According to PBEsol, Be2RuH6 (Fm-3m) has a reciprocal of the direction-averaged inverse hole effective mass of 0.394 m_e, a modulus of rigidity (Hill average) of 35.08 GPa, a Young's modulus E in the Hill approximation of 95.56 GPa, a c11 of 154.2 GPa and a c12 of 95.94 GPa.

According to PET-OMat-S (machine-learned potential), PdGaSn (No. 216) has a V/N of 20.8 Å³ per atom.

At the HSE06 level, Cu2ZrP2 (No. 164) shows a V/N of 15.5 Å³ per atom.

At the PBEsol level, Sr2LaRuO6 (No. 148) (remark: not the ground state) shows a magnetic moment per atom of 0.30 μ_B/atom.